First-principles data

r2SCAN meta-GGA gives monoclinic Ca4AgAu2 (Cm) an electrons per atom (filled shells, Ag 4d) of 9.9, a band centre from the Fermi level (filled shells, Ag 4d) of -5.15 eV, an electrons per atom (filled shells, Au 5d) of 9.8 and a band centre from the Fermi level (filled shells, Au 5d) of -4.88 eV.